Computed values

free-standing (010) slab of polar orthorhombic (Pca21) HfO2 with 8 cation layers, polar axis: c, in-plane lattice: relaxed, reference area: as cut, adsorbates: none / HSE06 on r²SCAN+rVV10 geometries (remark: not checked against measurements) / surface formation energy (mean of both faces): 1.91 J/m2 / energy difference E − E_m (m: bulk monoclinic P21/c phase): 465.0 meV per cation / E(parent bulk) − E(monoclinic P21/c bulk): 72.4 meV per cation / size of the vacuum-level shift from one face to the other: 0.00 eV
a free-standing (100) film of 6 cation layers cut from anatase (I41/amd) TiO2, bare / LDA on r²SCAN+rVV10 geometries (remark: not checked against measurements) / surface formation energy (mean of both faces): 0.88 J/m2 / size of the vacuum-level shift from one face to the other: 0.00 eV
unsupported 5-cation-layer slab model of the (111) surface of cubic fluorite CeO2 (Fm-3m), H2O uptake: 5 per 51 Å² per face / PBEsol on r²SCAN+rVV10 geometries (remark: the same calculation in r2SCAN+rVV10 missed its lab check) / surface formation energy (mean of both faces, relative to the crystal and free H2O at 0 K): -0.37 J/m2 / binding energy per adsorbed H2O relative to the pristine film (negative for favorable binding): -0.761 eV
freestanding corundum-type Al2O3 (α phase, R-3c) nanosheet with (0001) faces and a thickness of 8 cation layers, orientation referred to a 4.8 Å × 4.8 Å × 13.0 Å cell, in-plane strain ε_xx = ε_yy = -2%, uncovered faces / r²SCAN+rVV10 (remark: not checked against measurements) / surface formation energy (mean of both faces, relative to the equally strained crystal): 2.42 J/m2 / energy relative to the bulk α (corundum, R-3c) phase without strain: 388.8 meV per cation / energy of the equally strained crystal that it was cut from relative to the bulk α (corundum, R-3c) phase without strain: 33.7 meV per cation / size of the vacuum-level shift from one face to the other: 0.00 eV
vacuum-separated Hf0.5Zr0.5O2 (010) slab containing 6 cation layers and constructed from the monoclinic structure (space group P21/c), alternating Hf and Zr planes, 1 O replaced by NH per 27 Å² cell on each surface / LDA on r²SCAN+rVV10 geometries (remark: not checked against measurements) / surface formation energy (mean of both faces, relative to the crystal and free NH3 and H2O at 0 K): 2.28 J/m2 / relative energy ΔE with the bulk m-phase (P21/c) and isolated NH3 and H2O at 0 K as reference states: 630.3 meV per cation / ΔE per O → NH substitution vs. the bare slab (NH3 in, H2O out, negative if favorable): 1.051 eV
vacuum-separated ZrO2 (011) slab containing 8 cation layers and constructed from the monoclinic structure (space group P21/c), each face losing 1 O per 38 Å² and gaining 2 F for every O lost / LDA on r²SCAN+rVV10 geometries (remark: not checked against measurements) / surface formation energy (mean of both faces, relative to the crystal and free HF and H2O at 0 K): 0.33 J/m2 / relative energy ΔE with the bulk m-phase (P21/c) and isolated HF and H2O at 0 K as reference states: 97.9 meV per cation / formation energy of the F-substituted slab from the clean slab and HF with loss of H2O, per O replaced by 2 F (negative if favourable): -3.216 eV / size of the vacuum-level shift from one face to the other: 0.00 eV
CoSi(201) (P213), outer planes as cut: Co/Co/Co/Co at depths of 0.0/0.2/0.6/0.7 Å / r²SCAN+rVV10//rev-vdW-DF2 (remark: not checked against measurements) / surface formation energy (at mid-range chemical potentials): 3.21 J/m2
Cu (Fm-3m), (701) surface, unreconstructed, vicinal to (100) / LDA on rescaled PBEsol geometries (remark: not checked against measurements) / surface formation energy: 2.07 J/m2; vs measured: Cu (Fm-3m): mean surface energy 1.65 J/m²
free-standing (110) film of 10 cation layers cut from zinc blende (F-43m) GaN, indices based on a 4.5 × 4.5 × 4.5 Å unit cell, bare surfaces / LDA on r²SCAN+rVV10 geometries (remark: not checked against measurements) / surface formation energy (mean of both faces): 2.12 J/m2 / ΔE vs. bulk WZ (P63mc): 390.9 meV per cation / energy of the crystal that it was cut from relative to the bulk wurtzite (P63mc) phase: 11.4 meV per cation / size of the vacuum-level shift from one face to the other: 0.00 eV
CuAl(310) (C2/m), outer planes as cut: Cu/Al2/Al/Cu at depths of 0.0/0.4/0.5/0.9 Å, axes: 12.1 × 4.1 × 6.9 Å / RPBE//rev-vdW-DF2 (remark: not checked against measurements) / surface formation energy (at mid-range chemical potentials): 1.23 J/m2
a free-standing (11-20) film of 2 cation layers cut from α (corundum, R-3c) Ga2O3, indexed on a 5.0 × 5.0 × 13.4 Å cell, bare / LDA on r²SCAN+rVV10 geometries (remark: not checked against measurements; it may have no barrier to the lower form; only metastable) / surface formation energy (mean of both faces): 1.73 J/m2 / energy relative to the bulk β (C2/m) phase: 1036.7 meV per cation / size of the vacuum-level shift from one face to the other: 0.00 eV
4-cation-layer free-standing (0001) slab of hexagonal wurtzite AlN (P63mc), 2×2 cell, with 1 × (N³⁻ added on the positive face and N³⁻ taken off on the negative face) per 33 Å² cell / PBEsol on r²SCAN+rVV10 geometries (remark: not checked against measurements; unsure, as the film's gap is nearly or fully closed in r2SCAN+rVV10) / surface formation energy (mean of both faces): 3.21 J/m2 / ΔE vs. bulk WZ (P63mc): 833.7 meV per cation / vacuum level step across the film (positive-polarization side minus negative-polarization side): -0.07 eV
RuAl (Pm-3m), (210) surface, outer planes as cut: Al/Ru/Al/Ru at depths of 0.0/0.7/1.3/2.0 Å / r²SCAN+rVV10//rev-vdW-DF2 (remark: not checked against measurements) / surface formation energy (at mid-range chemical potentials): 2.55 J/m2
NbSi2(10-11) (P6422), outer planes as cut: Si/NbSi/Nb/NbSi at depths of 0.0/0.5/1.1/1.7 Å / rev-vdW-DF2 (remark: not checked against measurements) / surface formation energy (at mid-range chemical potentials): 2.31 J/m2 / surface formation energy (Si-poor limit): 2.23 J/m2 / surface formation energy (Si-rich limit): 2.39 J/m2
Ni2Si (Pnma), (101) surface, outer planes as cut: Si/Ni/Ni/Si at depths of 0.0/0.3/1.1/1.4 Å, axes: 5.0 × 3.7 × 7.0 Å / rev-vdW-DF2 (remark: not checked against measurements) / surface formation energy (at mid-range chemical potentials): 2.45 J/m2 / surface formation energy (Si-poor limit): 2.55 J/m2 / surface formation energy (Si-rich limit): 2.34 J/m2
ZrAl3(101) (I4/mmm), outer planes as cut: Al/Al/Al/Al at depths of 0.0/0.5/1.0/1.5 Å, number 2 by rising energy of 2 such terminations, which differ deeper down, axes: 4.0 × 4.0 × 17.3 Å / RPBE//rev-vdW-DF2 (remark: not checked against measurements) / surface formation energy (at mid-range chemical potentials): 1.53 J/m2